{"compound": "gaseous ReCl5", "method": "PBE0-D3(BJ)", "shortest Re-Cl distance, centre to ligand [angstrom]": 2.199, "d_max(Re-Cl), center to ligand [angstrom]": 2.298, "IAO atomic charge at the Re centre [e]": 1.23, "Bader charge of the central Re atom [e]": 1.98}